Calculated properties

| compound | system | theory | remark | DSS [MHz] | magnitude of the zero-field splitting parameter E (spin-spin contribution only) [MHz] |
|---|---|---|---|---|---|
| cubic BN | Mg substituting for B, charge q = +1, electron spin 1, symmetry ≈ C_3v | PBEsol on HSE06 geometries | such values missed their lab check; probably depends on the cell's size; not corrected for spin contamination | 1037 | 0.00 |
| wurtzite ZnO | N–Na complex (N_O–Na_Zn), +2 charge state, S = 1, near-C1 symmetry | HSE06 | such values missed their lab check; not corrected for spin contamination; values under 150 MHz may be the supercell's | 34119 | 34 |